* tetragonal MgZnTe2 (space group P-4m2), biaxially strained by -2.25% in the (001) plane: r2SCAN meta-GGA calculated minimum direct band gap 2.266 eV
* tetragonal Li4OI2 (space group I4/mmm): DD-r²SCANH calculated minimum direct band gap 6.869 eV
* monoclinic C2Cl4S2 (space group P21/c), under 1.5 GPa: DD-RSH-CAM calculated minimum direct band gap 5.526 eV
* GaAl4N5 (space group I-4), at 2.5 GPa: RS-DDH calculated minimum direct band gap 5.368 eV